First-principles data

r2SCAN+U run on orthorhombic MgCrO3 (No. 62) finished: site-resolved magnetic moment (Cr) = 1.79 μ_B
r2SCAN+U run on Ba3CaFe2O9 (P63/mmc) finished: spacing between the uppermost valence band and the next one of like spin = 0.00 eV
r2SCAN meta-GGA run on monoclinic Ba5Pt (No. 8) finished: Ba–Pt nearest-neighbor distance = 3.14 Å, nearest-neighbour spacing d(Ba–Ba) = 3.88 Å
r2SCAN meta-GGA run on hexagonal ScHf3 (No. 194) finished: imaginary part of the interband dielectric function at 0.5 eV = 44, imaginary part of the interband dielectric function at 0.75 eV = 33, imaginary part of the interband dielectric function at 1 eV = 39, imaginary part of the interband dielectric function at 1.25 eV = 29, imaginary part of the interband dielectric function at 1.5 eV = 23, imaginary part of the interband dielectric function at 2 eV = 21